crystal; system; functional; remark; log₁₀ of the second-order rate constant (cm³ molecule⁻¹ s⁻¹) in the infinite-pressure limit at 100 °C; log₁₀ of the second-order rate constant (cm³ molecule⁻¹ s⁻¹) in the infinite-pressure limit at 200 °C; log₁₀ of the second-order rate constant (cm³ molecule⁻¹ s⁻¹) in the infinite-pressure limit at 300 °C; log₁₀ of the second-order rate constant (cm³ molecule⁻¹ s⁻¹) in the infinite-pressure limit at 400 °C
gas-phase ligand exchange Rh(EtCp)(cod) + AlH3 → RhH(cod) + AlH2(EtCp); cod: 1,5-cyclooctadiene; transition-state theory with Eckart tunneling on PBE0-D3(BJ)//ωB97X-D3(BJ); "not checked against measurements; in ωB97M-V at 300 °C it's limited by the products' separation, so only an upper bound; one step's saddle wasn't found in DFT"; -23.0; -19.4; -17.1; -15.5
the gas-phase ligand exchange SiH2I2 + BBr3 → SiHBrI2 + BHBr2; -; transition-state theory with Eckart tunneling on PBE0-D3(BJ)//ωB97X-D3(BJ); not checked against measurements; -24.1; -22.3; -21.1; -20.3
the gas-phase oxygen transfer Ru(CH2CHCHCH2)(CO)2 + N2O → RuO(CH2CHCHCH2)(CO)2 + N2; -; transition-state theory with Eckart tunneling on ωB97M-V//ωB97X-D3(BJ); "this method missed its lab check on rates; a far lower saddle may exist"; -30.0; -26.5; -24.2; -22.5
gas-phase conversion of SiH3N(CH3)2 to SiH3OOH via protonolysis by H2O2 with release of HN(CH3)2; -; transition-state theory with Eckart tunneling on r²SCAN-D4//ωB97X-D3(BJ); the same calculation in ωB97M-V missed its lab check on rates; -18.7; -17.8; -17.2; -16.7
gas-phase reaction Ru(cyclo[CHCHCHCHN])(EtCp) + Si(NH2)4 → Ru(cyclo[CHCHCHCHN])(NHSi(NH2)3) + EtCpH; "second reactant: a molecular model of an amino group; surface modeled: silicon nitride; EtCpH: 1-ethylcyclopentadiene"; transition-state theory with Eckart tunneling on ωB97M-V//ωB97X-D3(BJ); "not checked against measurements; another of the model's groups binds in the highest saddle, which may lie too low"; -43.1; -37.4; -33.7; -31.0
vapor-phase ligand metathesis of InF3 with GeH4 giving InHF2 and GeH3F; -; transition-state theory with Eckart tunneling on PBE0-D3(BJ)//ωB97X-D3(BJ); not checked against measurements; -14.3; -13.9; -13.7; -13.4
gas-phase protonolysis WO2Cl2 + (CH3)3CNH2 → WO2((CH3)3CNH)Cl + HCl; -; transition-state theory with Eckart tunneling on r²SCAN-D4//ωB97X-D3(BJ); the same calculation in ωB97M-V missed its lab check on rates; -19.1; -18.3; -17.8; -17.5
abstraction reaction Co(TMEDA)Cl2 + OH -> Co(CH3N(CH2)CH2CH2N(CH3)CH3)Cl2 + H2O (gas phase); tmeda: tetramethylethylenediamine; transition-state theory with Eckart tunneling on PW6B95-D3(BJ)//ωB97X-D3(BJ); "not checked against measurements; spin-contaminated; a far lower saddle may exist; overstated, as the saddle lies below the reactants"; -9.3; -9.2; -9.5; -9.9
the gas-phase protolysis WBr5 + HI → WBr4I + HBr; -; transition-state theory with Eckart tunneling on PBE0-D3(BJ)//ωB97X-D3(BJ); "the same calculation in ωB97M-V missed its lab check on rates; strong spin-orbit coupling is left out"; -14.5; -14.4; -14.3; -14.2
vapor-phase ligand metathesis of SiF4 with AlI3 giving SiF3I and AlFI2; -; transition-state theory with Eckart tunneling on ωB97M-V//ωB97X-D3(BJ); not checked against measurements; -20.2; -19.0; -18.2; -17.6
the gas-phase protolysis SiBr3F + HF → SiBr2F2 + HBr; -; transition-state theory with Eckart tunneling on PBE0-D3(BJ)//ωB97X-D3(BJ); the same calculation in ωB97M-V missed its lab check on rates; -28.1; -25.0; -22.9; -21.4
protolysis reaction TaCl5(g) + CH3C(O)OH(g) → Ta(CH3C(O)O)Cl4(g) + HCl(g); -; transition-state theory with Eckart tunneling on PW6B95-D3(BJ)//ωB97X-D3(BJ); "the same calculation in ωB97M-V missed its lab check on rates; part of the path wasn't followed, so the barrier may be higher; overstated, as the saddle lies below the reactants"; -13.8; -13.8; -13.8; -13.7